First-principles data

Crystal; Space group; System; Theory; Remark; Result
Al3Si; Pm-3m, cubic; -; r2SCAN+D3(BJ); -; "Drude plasma energy (mean over directions) 12.26 eV; resistivity times mean free path, ρλ (mean over directions) 4.991 10⁻¹⁶ Ω m²"
Sr2CaCu; P4mm, tetragonal; constrained to the Sr2CaAu lattice; PBEsol; -; "Drude plasma energy (mean over directions) 3.356 eV; Drude plasma energy (in the basal plane) 3.161 eV; Drude plasma energy (along c) 3.715 eV; resistivity times mean free path, ρλ (mean over directions) 20.43 10⁻¹⁶ Ω m²; resistivity times mean free path, ρλ (in the basal plane) 21.39 10⁻¹⁶ Ω m²; resistivity times mean free path, ρλ (along c) 18.74 10⁻¹⁶ Ω m²"
CaIrNiP2; I-4m2, tetragonal; -; PBEsol; -; "Drude plasma energy (mean over directions) 3.359 eV; Drude plasma energy (in the basal plane) 2.868 eV; Drude plasma energy (along c) 4.170 eV; resistivity times mean free path, ρλ (mean over directions) 16.70 10⁻¹⁶ Ω m²; resistivity times mean free path, ρλ (in the basal plane) 22.19 10⁻¹⁶ Ω m²; resistivity times mean free path, ρλ (along c) 11.17 10⁻¹⁶ Ω m²"
La3Te2S; P-3m1, trigonal; 6 GPa; r2SCAN; doubtful: two programs disagree under PBEsol; "Drude plasma energy (mean over directions) 4.012 eV; Drude plasma energy (along c) 4.302 eV"
ZnSn3; I4/mmm, tetragonal; -; PBEsol; -; "Drude plasma energy (mean over directions) 10.07 eV; Drude plasma energy (in the basal plane) 10.16 eV; Drude plasma energy (along c) 9.889 eV; resistivity times mean free path, ρλ (mean over directions) 6.876 10⁻¹⁶ Ω m²; resistivity times mean free path, ρλ (in the basal plane) 6.768 10⁻¹⁶ Ω m²; resistivity times mean free path, ρλ (along c) 7.103 10⁻¹⁶ Ω m²"
SrAuSn3; I4mm, tetragonal; -; PBEsol; -; "Drude plasma energy (mean over directions) 4.743 eV; Drude plasma energy (in the basal plane) 5.585 eV; resistivity times mean free path, ρλ (mean over directions) 20.87 10⁻¹⁶ Ω m²; resistivity times mean free path, ρλ (in the basal plane) 15.54 10⁻¹⁶ Ω m²; resistivity times mean free path, ρλ (along c) 66.37 10⁻¹⁶ Ω m²"
NiP2; Pnnm, orthorhombic; -; PBEsol; doubtful: two programs disagree under PBEsol; "Drude plasma energy (mean over directions) 2.895 eV; resistivity times mean free path, ρλ (mean over directions) 27.49 10⁻¹⁶ Ω m²"
HfTaCu; P4/nmm, tetragonal; -; PBEsol; -; "Drude plasma energy (mean over directions) 4.122 eV; Drude plasma energy (in the basal plane) 4.587 eV; resistivity times mean free path, ρλ (mean over directions) 9.530 10⁻¹⁶ Ω m²; resistivity times mean free path, ρλ (in the basal plane) 7.473 10⁻¹⁶ Ω m²; resistivity times mean free path, ρλ (along c) 21.20 10⁻¹⁶ Ω m²"
Mg2PtAg; Cmmm, orthorhombic; -; r2SCAN; -; "Drude plasma energy (mean over directions) 7.118 eV; resistivity times mean free path, ρλ (mean over directions) 10.60 10⁻¹⁶ Ω m²"
Hf3ZrO; Pm-3m, cubic; -; PBEsol; -; "Drude plasma energy (mean over directions) 4.866 eV; resistivity times mean free path, ρλ (mean over directions) 10.65 10⁻¹⁶ Ω m²; Poisson's ratio (Hill average) 0.271; longitudinal speed of sound in a polycrystal 4.579 km/s; transverse speed of sound in a polycrystal 2.568 km/s; elastic Debye temperature 325.9 K"
VAu2; Immm, orthorhombic; -; PBEsol; not the ground state; "Drude plasma energy (mean over directions) 3.575 eV; resistivity times mean free path, ρλ (mean over directions) 12.11 10⁻¹⁶ Ω m²; Poisson's ratio (Hill average) 0.379; longitudinal speed of sound in a polycrystal 3.871 km/s; transverse speed of sound in a polycrystal 1.707 km/s; elastic Debye temperature 228.1 K"
SrAgSn; P63/mmc; -; PBEsol; -; "Drude plasma energy (mean over directions) 4.392 eV; Drude plasma energy (in the basal plane) 3.598 eV; Drude plasma energy (along c) 5.655 eV; resistivity times mean free path, ρλ (mean over directions) 15.62 10⁻¹⁶ Ω m²; resistivity times mean free path, ρλ (in the basal plane) 23.67 10⁻¹⁶ Ω m²; resistivity times mean free path, ρλ (along c) 9.293 10⁻¹⁶ Ω m²"
ScPt2Ag; P4/mmm, tetragonal; -; r2SCAN; -; "Drude plasma energy (mean over directions) 4.471 eV; Drude plasma energy (in the basal plane) 4.601 eV; Drude plasma energy (along c) 4.201 eV; resistivity times mean free path, ρλ (mean over directions) 16.18 10⁻¹⁶ Ω m²; resistivity times mean free path, ρλ (in the basal plane) 16.56 10⁻¹⁶ Ω m²; resistivity times mean free path, ρλ (along c) 15.47 10⁻¹⁶ Ω m²"
Hf2Ge; I4/mcm; +4.5% uniaxial strain along [100], other dimensions held; r2SCAN; -; "Drude plasma energy (mean over directions) 3.587 eV; resistivity times mean free path, ρλ (mean over directions) 20.74 10⁻¹⁶ Ω m²; energy relative to the unstrained cell 29.75 meV/atom; uniaxial stress, positive in tension 10.56 GPa"
SrSiSn3; Fmm2, orthorhombic; constrained to the SrAlSn3 lattice; r2SCAN; -; "Drude plasma energy (mean over directions) 5.682 eV; resistivity times mean free path, ρλ (mean over directions) 14.69 10⁻¹⁶ Ω m²"
WN; Cm, monoclinic; -; r2SCAN; doubtful; Drude plasma energy (mean over directions) 2.358 eV
ordered Hf0.5Zr0.5Pd; Pmmm, orthorhombic; -; PBEsol; doubtful; Drude plasma energy (mean over directions) 5.632 eV
MgSc2InN; P4/mmm; -; PBEsol; doubtful; "Drude plasma energy (mean over directions) 1.501 eV; Drude plasma energy (along c) 1.308 eV; resistivity times mean free path, ρλ (along c) 158.2 10⁻¹⁶ Ω m²"
ordered Hf0.5Ti0.5Al2; F-43m, cubic; -; PBEsol; doubtful; Drude plasma energy (mean over directions) 1.668 eV
Hf3CN; R3m, rhombohedral; -; r2SCAN; -; "Drude plasma energy (mean over directions) 3.267 eV; Drude plasma energy (in the basal plane) 3.283 eV; Drude plasma energy (along c) 3.234 eV; resistivity times mean free path, ρλ (mean over directions) 16.46 10⁻¹⁶ Ω m²; resistivity times mean free path, ρλ (in the basal plane) 16.47 10⁻¹⁶ Ω m²; resistivity times mean free path, ρλ (along c) 16.45 10⁻¹⁶ Ω m²"
LaAuCu4; F-43m, cubic; -; PBEsol; -; "Drude plasma energy (mean over directions) 3.646 eV; resistivity times mean free path, ρλ (mean over directions) 18.13 10⁻¹⁶ Ω m²; Poisson's ratio (Hill average) 0.363; longitudinal speed of sound in a polycrystal 4.032 km/s; transverse speed of sound in a polycrystal 1.871 km/s; elastic Debye temperature 252.2 K"
SrPd4In; F-43m, cubic; -; PBEsol; -; "Drude plasma energy (mean over directions) 3.963 eV; resistivity times mean free path, ρλ (mean over directions) 16.01 10⁻¹⁶ Ω m²; Poisson's ratio (Hill average) 0.356; longitudinal speed of sound in a polycrystal 4.182 km/s; transverse speed of sound in a polycrystal 1.976 km/s; elastic Debye temperature 251.2 K"
TiZrZn2; Fm-3m; -; PBEsol; -; "Drude plasma energy (mean over directions) 1.552 eV; resistivity times mean free path, ρλ (mean over directions) 69.51 10⁻¹⁶ Ω m²; Poisson's ratio (Hill average) 0.318; longitudinal speed of sound in a polycrystal 5.268 km/s; transverse speed of sound in a polycrystal 2.719 km/s; elastic Debye temperature 356.6 K"
Ga2NAs; R3m, rhombohedral; 6 GPa; r2SCAN; doubtful; "Drude plasma energy (mean over directions) 2.284 eV; Drude plasma energy (in the basal plane) 2.553 eV; Drude plasma energy (along c) 1.616 eV"
TiRh2Ga; I4/mmm; -; PBEsol; doubtful; "Drude plasma energy (mean over directions) 4.508 eV; Drude plasma energy (in the basal plane) 1.558 eV; resistivity times mean free path, ρλ (in the basal plane) 116.6 10⁻¹⁶ Ω m²"
HfSe; P63/mmc, hexagonal; -; PBEsol; -; "Drude plasma energy (mean over directions) 3.544 eV; Drude plasma energy (in the basal plane) 3.502 eV; Drude plasma energy (along c) 3.626 eV; resistivity times mean free path, ρλ (mean over directions) 24.82 10⁻¹⁶ Ω m²; resistivity times mean free path, ρλ (in the basal plane) 23.69 10⁻¹⁶ Ω m²; resistivity times mean free path, ρλ (along c) 27.44 10⁻¹⁶ Ω m²"
CuSn2; Fm-3m, cubic; constrained to the PdSn2 lattice; r2SCAN; -; "Drude plasma energy (mean over directions) 8.804 eV; resistivity times mean free path, ρλ (mean over directions) 8.477 10⁻¹⁶ Ω m²"
CuAl5; C2/m, monoclinic; -; PBEsol; doubtful; Drude plasma energy (mean over directions) 9.646 eV
InGeAlTe3; P3m1, trigonal; -; r2SCAN; doubtful: two programs disagree under PBEsol; "Drude plasma energy (mean over directions) 2.215 eV; Drude plasma energy (in the basal plane) 2.130 eV"
HfAuCu; P4/nmm, tetragonal; -; PBEsol; -; "Drude plasma energy (mean over directions) 2.921 eV; Drude plasma energy (in the basal plane) 3.265 eV; Drude plasma energy (along c) 2.069 eV; resistivity times mean free path, ρλ (mean over directions) 22.56 10⁻¹⁶ Ω m²; resistivity times mean free path, ρλ (in the basal plane) 18.16 10⁻¹⁶ Ω m²; resistivity times mean free path, ρλ (along c) 43.75 10⁻¹⁶ Ω m²"
Ti2GeC; R-3m; -; r2SCAN+D3(BJ)-ATM; -; "Drude plasma energy (mean over directions) 4.585 eV; Drude plasma energy (in the basal plane) 4.919 eV; Drude plasma energy (along c) 3.831 eV; resistivity times mean free path, ρλ (mean over directions) 11.75 10⁻¹⁶ Ω m²; resistivity times mean free path, ρλ (in the basal plane) 10.57 10⁻¹⁶ Ω m²; resistivity times mean free path, ρλ (along c) 15.13 10⁻¹⁶ Ω m²"
Y2Pt2Ag; Immm; on the lattice of Y2Pt2Cu; PBEsol; -; "Drude plasma energy (mean over directions) 3.596 eV; resistivity times mean free path, ρλ (mean over directions) 18.50 10⁻¹⁶ Ω m²"